{"formula": "Y2Rh4AlGe3", "sg": "P-4m2", "case": "Au substituting for Rh (site 1 of 3), 12.5% Au", "xc": "BEEF-vdW", "DOS within ~0.4 eV of E_F [states/eV per atom]": 0.615}